lead cadmium mercury selenide (PbCd₂Hg₂Se₅) (space group I4̄m2) by GGA-PBEsol => enthalpy of formation -0.3 eV atom⁻¹
zinc-blende ZnTe, uniaxial strain ε = +2.4% along [001] by revTPSS => strain energy 1.114 meV atom⁻¹, longitudinal stress in uniaxial tension (+) or compression (−) 1.021 GPa
sodium gallium lead oxide (NaGaPbO₄) (space group I4̄), fixed NaGaGeO₄ cell by DD-r2SCANH => theoretical direct band gap 4.048 eV
Ta-V-Ti-Ga compound TaVTi₄Ga₂ (space group I4/mmm) by GGA-PBEsol => enthalpy of formation -0.3 eV atom⁻¹
Sr-Ag-Al-Sn compound Sr₆Ag₃AlSn₂ (space group C2) by optB88-vdW (remark: doubtful: it includes the strain energy of another functional's geometry) => enthalpy of formation -0.4 eV atom⁻¹
Ag₂HgSiOTe₃ (space group Cm) by HSE06 hybrid DFT => theoretical energy band gap 1.1 eV
Au2InAlS2Se2 (space group C2), -3% biaxial strain in the (010) plane by GGA-PBEsol => cell volume per atom 23 Å³/atom
hafnium disilicide (space group P6₄22), fixed TaSi₂ cell by r2SCAN meta-GGA => mean nearest-neighbour (NN) spacing 2.567 Å, average nearest-neighbor distance at the 10-coordinate Hf site 2.697 Å
platinum aluminum silicide (PtAl₆Si₂) (space group P6̄2m) by HSE06 hybrid DFT => density of electronic states g(E) within roughly 0.2 eV on either side of the Fermi level 0.228 states/eV per atom
NaBaSF (space group P4/nmm) by CAM-B3LYP => theoretical energy band gap 7.3 eV
Cd-Ag-Bi compound CdAgBi (space group P6₃mc) by rev-vdW-DF2 => frequency of the lowest Γ-point optical mode (negative values denote imaginary frequencies) 31.50 cm^-1
cadmium mercury zinc telluride (CdHg₂Zn₂Te₅) (space group I4̄m2) by HSE06 hybrid DFT => enthalpy of formation -0.5 eV atom⁻¹